{"compound": "Co1 Si1 Ti1", "space_group": "#189", "system": "silver dopant on a titanium site, 1 in every 9 substituted", "method": "DFT-r2SCAN", "lattice parameter along the a axis [Å]": 5.996, "unit cell dimension c [Å]": 3.699, "mean dopant-site bond length (CN = 15) [Å]": 2.819, "ΔV_atom/V_atom [%]": 0.521}
{"compound": "Ba4GeBr4", "space_group": "C2/m", "system": "(001) surface, 10.0 Å film", "method": "HISS+SOC", "E_vac − E_VBM [eV]": 3.3}
{"compound": "Ge2 Si3", "space_group": "#15", "system": "(110) facet, 4.7-Å-thick slab passivated with hydrogen", "method": "HSEsol", "computed bandgap [eV]": 3.2}
{"compound": "Ni4 Pd2 Pt1", "space_group": "#160", "system": "(11-20) facet, 5.3 Å thick", "method": "DFT-r2SCAN", "DOS within ~0.2 eV of EF [states/eV per atom]": 0.652, "spin polarization ratio near the Fermi energy [%]": -57.37, "maximum local spin moment [μ_B]": 1.202}
{"compound": "BaIr", "space_group": "P63/mmc", "system": "neutral Ir vacancy (site 2 of 2), 32-atom cell", "method": "DFT-HSE06", "DOS within ~0.4 eV of EF [states/eV per atom]": 0.914}
{"compound": "Y2GeAs", "space_group": "Cmcm", "method": "DFT-PBEsol", "E_form [eV per atom]": -1.3}
{"compound": "Al5 Sn1 Sr5", "space_group": "#187", "system": "neutral aluminum vacancy (6-fold site), 44-atom host supercell", "method": "DFT-HSE06", "DOS within ~0.4 eV of EF [states/eV per atom]": 0.269}
{"compound": "Co2 Fe3 Ni1 Pt4", "space_group": "#25", "method": "HSE12s", "computed bandgap [eV]": 0.0}
{"compound": "Ba2SnBi2", "space_group": "Cmc21", "system": "(100) surface, 7.0 Å film", "method": "HISS", "computed minimum direct band gap [eV]": 0.365}
{"compound": "CaSnTeO6", "space_group": "P312", "method": "DFT-HSE06", "computed bandgap [eV]": 4.7}
{"compound": "Cl6 Cu2 In1 Tl1", "space_group": "#148", "system": "germanium dopant on an indium site, 1 in every 4 substituted", "method": "DFT-PBEsol", "substitution energy [eV]": 1.3}
{"compound": "Mg3Pd2Ag3", "space_group": "P-62m", "method": "PET-OMat-S (machine-learned potential)", "lowest Γ-point phonon frequency excluding acoustic modes (imaginary reported as negative) [cm-1]": 49.92}